First-principles data

Crystal  Symmetry  System  Method  Remark  Result
bare monoclinic HfO2(001)  -  C atom (bonded to O and Mo, and to O of the surface) of intact adsorbed Mo(CO)6, coverage 0.95 per nm²  r2SCAN on r2SCAN+rVV10 geometries  the surface is metastable, as it has a lower form; a bond of the surface opens  Bader charge of C (ground state) 1.18 e; Bader charge of C (with the core hole, counting its charge) 0.36 e; adsorbate's gain of Bader electrons with the core hole (which overstates the charge transfer) 0.73
amorphous Ta₂O₅ with 4.7 OH groups/nm²  -  C atom (in C8H20N2OTa; bonded to 3 H and C; C-C 1.52 Å) of the adsorbed product of the step O-Ta(NtBu)(NEt2)2* + H2O → O-Ta(NtBu)(NEt2)(OH)* + HNEt2 (earlier: Ta(NtBu)(NEt2)3 binds at O-H and loses NEt2 as HNEt2), θ = 0.79 nm⁻²  r2SCAN on r2SCAN+rVV10 geometries  one small patch, and a learned potential made the glass; the surface is metastable, as it has a lower form; the product may have lower forms  Bader charge of C (ground state) -0.01 e; Bader charge of C (with the core hole, counting its charge) -1.10 e; adsorbate's gain of Bader electrons with the core hole (which overstates the charge transfer) 0.07
clean W(110) surface  -  C atom (in C5H13O2Si; bonded to 2 H and 2 C) of reacted Si(nPr)(OMe)3 (split into C5H13O2Si (on W) and CH3O (on W)), θ = 0.67 nm⁻²  r2SCAN on r2SCAN+rVV10 geometries  other products may be lower  Bader charge of C (ground state) 0.05 e
α-cristobalite SiO₂(101) surface with 2.4 OSi(CH3)3 and 2.4 OH groups per nm²  -  C atom (in a molecule with no bond to the surface; bonded to 3 H and C) of intact adsorbed BuNH2, θ = 0.61 nm⁻²  r2SCAN on r2SCAN+rVV10 geometries  one of several forms of this termination  Bader charge of C (ground state) -0.01 e; Bader charge of C (with the core hole, counting its charge) -1.12 e; adsorbate's gain of Bader electrons with the core hole (which overstates the charge transfer) 0.05
(0001) face of hexagonal-phase La₂O₃ after hydroxylation, with OH at an areal density of 10.0 nm⁻²  -  C atom (in C4H13HfN2O; bonded to 3 H and N; one of 4 alike) of the adsorbed product of the step O-Hf(NMe2)3* + H2O → O-Hf(NMe2)2(OH)* + HNMe2 (earlier: Hf(NMe2)4 binds at O-H and loses NMe2 as HNMe2), θ = 0.83 nm⁻²  r2SCAN on r2SCAN+rVV10 geometries  one of several forms of this termination; the surface is metastable, as it has a lower form; the product may have lower forms  Bader charge of C (ground state) 0.36 e; range of the initial-state C 1s shifts over the like atoms (highest less lowest) 0.29 eV
clean silicon (111) surface with its 2×2 adatom–rest-atom reconstruction  -  C atom (in CO; bonded to O, and to 2 Si of the surface) of reacted CO (inserted into a surface Si-Si bond), θ = 0.65 nm⁻²  r2SCAN on r2SCAN+rVV10 geometries  the real surface's full reconstruction is left out; other products may be lower; less sure, as electrons probably drifted into a level that the hole pulls down  Bader charge of C (with the core hole, counting its charge) -0.48 e; adsorbate's gain of Bader electrons with the core hole (which overstates the charge transfer) 0.86
bare cubic TaN(100), distorted  -  C atom (bonded to 3 H and Al) of intact adsorbed AlMe2(OiPr), coverage 0.65 per nm²  r2SCAN on r2SCAN+rVV10 geometries  the thin slab distorts; the surface is metastable, as it has a lower form; the hole is probably overscreened in this small cell  Bader charge of C (with the core hole, counting its charge) -1.39 e; adsorbate's gain of Bader electrons with the core hole (which overstates the charge transfer) 0.40
bare Co(0001)  -  C atom (bonded to H, 2 C and Co; one of 2 alike) of intact adsorbed CoCp2, coverage 1.19 per nm²  r2SCAN on r2SCAN+rVV10 geometries  partly dissociated, with a bond stretched by over 18%; at best metastable, as a reacted form is lower  Bader charge of C (ground state) -0.21 e; Bader charge of C (with the core hole, counting its charge) -1.28 e; adsorbate's gain of Bader electrons with the core hole (which overstates the charge transfer) 0.82
β-Si3N4(0001) with 6.0 NH2 and 6.0 NH per nm²  -  C atom (in a molecule with no bond to the surface; bonded to O and Co; one of 6 alike) of intact adsorbed dicobalt hexacarbonyl tert-butylacetylene, coverage 0.67 per nm²  r2SCAN on r2SCAN+rVV10 geometries  -  Bader charge of C (ground state) 1.00 e; range of the initial-state C 1s shifts over the like atoms (highest less lowest) 0.31 eV
(010) β-Ga₂O₃ hydroxylated to 5.8 bridging and 5.8 terminal OH/nm²  -  C atom (in C3H9Si; bonded to 3 H and Si; one of 3 alike) of reacted SiMe3Cl (split into C3H9Si (on O) and Cl (on Ga)), θ = 0.73 nm⁻²  r2SCAN on r2SCAN+rVV10 geometries  other products may be lower  Bader charge of C (ground state) -0.75 e; Bader charge of C (with the core hole, counting its charge) -1.41 e; adsorbate's gain of Bader electrons with the core hole (which overstates the charge transfer) 0.09; range of the initial-state C 1s shifts over the like atoms (highest less lowest) 0.19 eV
pristine GaN(101̄0)  -  C atom (bonded to O and 2 C) of intact adsorbed hexafluoroacetylacetone (enol), θ = 1.01 nm⁻²  r2SCAN on r2SCAN+rVV10 geometries  at best metastable, as a reacted form is lower; less sure, as electrons probably drifted into a level that the hole pulls down  Bader charge of C (with the core hole, counting its charge) -0.28 e; adsorbate's gain of Bader electrons with the core hole (which overstates the charge transfer) 0.43
4H-SiC  P6₃mc, #186  complex formed by a germanium-for-silicon substitution and a carbon vacancy, 4H polytype, charge 0, on the C site with 4 Si at 1.89 Å and the Si site with 4 C at 1.89 to 1.90 Å, atom: C with 3 Si at 1.87 to 1.90 Å and 1 Ge at 2.10 Å, 2.1 Å from the defect  DFT (r2SCAN)  the vacancy's electrons may be shared out unevenly  Bader charge of C (ground state) -2.40 e; change in the Bader charge of C (from the perfect crystal) 0.37 e
dimerized (100) surface of Si₀.₅Ge₀.₅ with (2×1) periodicity and one chlorine atom adsorbed on each dimer atom  -  C atom (bonded to H, N and C; one of 2 alike) of intact adsorbed pyridine, θ = 0.82 nm⁻²  r2SCAN on r2SCAN+rVV10 geometries  one random arrangement of the alloy; a bond of the surface opens  Bader charge of C (ground state) 0.50 e
(111)-oriented TiN with one NH on every N site of the next growth layer  -  C atom (in C4H12NSi; bonded to 3 H and C; one of 2 alike) of the adsorbed product of the step N-H* + SiH2(NEt2)2 → N-SiH2(NEt2)* + HNEt2, θ = 1.08 nm⁻²  r2SCAN on r2SCAN+rVV10 geometries  an idealized termination; the product may have lower forms; the hole is probably overscreened in this small cell; a charge-transfer final state, so the main line may lie higher  Bader charge of C (with the core hole, counting its charge) -1.19 e; adsorbate's gain of Bader electrons with the core hole (which overstates the charge transfer) 0.70
bare Cu(111)  -  C atom (in CH3; bonded to 3 H, and to 3 Cu of the surface) of the adsorbed product of the step AlMe3 → AlMe2* + Me*, coverage 1.14 per nm²  r2SCAN on r2SCAN+rVV10 geometries  the product may have lower forms  Bader charge of C (ground state) -0.47 e; Bader charge of C (with the core hole, counting its charge) -1.19 e; adsorbate's gain of Bader electrons with the core hole (which overstates the charge transfer) 0.65
pristine GaAs(110)  -  C atom (bonded to 2 H, C and Al; one of 2 alike) of intact adsorbed AlEt3, θ = 0.74 nm⁻²  r2SCAN on r2SCAN+rVV10 geometries  partly dissociated, with a bond stretched by over 18%  Bader charge of C (ground state) -0.66 e; Bader charge of C (with the core hole, counting its charge) -1.33 e; adsorbate's gain of Bader electrons with the core hole (which overstates the charge transfer) 0.19
ZnO(101̄0) (wurtzite), fluorinated, 11.9 F per square nanometre  -  C atom (bonded to 2 O and C) of intact adsorbed acetic acid, θ = 0.75 nm⁻²  r2SCAN on r2SCAN+rVV10 geometries  the surface is metastable, as it has a lower form  Bader charge of C (ground state) 1.60 e
chlorinated α-Al₂O₃(0001) surface with 5.1 nm⁻² terminal Cl and 5.1 nm⁻² bridging OH  -  C atom (in C4H13N2Si; bonded to 3 H and N; C-N 1.50 Å; one of 2 alike) of the adsorbed product of the step O-H* + SiH(NMe2)3 → O-SiH(NMe2)2* + HNMe2, θ = 0.73 nm⁻²  r2SCAN on r2SCAN+rVV10 geometries  the product may have lower forms  Bader charge of C (ground state) 0.25 e; Bader charge of C (with the core hole, counting its charge) -0.82 e; adsorbate's gain of Bader electrons with the core hole (which overstates the charge transfer) 0.14; range of the initial-state C 1s shifts over the like atoms (highest less lowest) 0.07 eV
Ta₂N  P3̄1m, #162  carbon diffusing interstitially, at rest: C in a N site, N expelled, highest 3D-diffusion saddle, C with 4 Ta neighbours, host N off lattice sites  DFT (r2SCAN)  -  Bader charge of C -1.63 e; Bader volume of C 11.1 Å³